Simulation summary

According to r2SCAN ΔSCF on r2SCAN+rVV10 geometries, a surface Ta atom (bonded to 3 N, and to 2 O and Cl of the adsorbate; level with the adsorbate-free surface's top heavy atom) beside reacted MoO2Cl2 (split into ClMo (on Ta), 2 × O (on Ta) and Cl (on Ta)) on bare θ-TaN(0001), ending in Ta (coverage 1.12 per nm²) (remark: its lab check passed, but had no case like this; the surface is metastable, as it has a lower form; other products may be lower) has a ΔBE(Ta 4f7/2) vs. the substrate peak of -0.05 eV, a Ta 4f7/2 BE shift from the substrate line (initial-state part only) of 0.19 eV and a final-state contribution to the Ta 4f7/2 core-level shift relative to the substrate peak of -0.24 eV.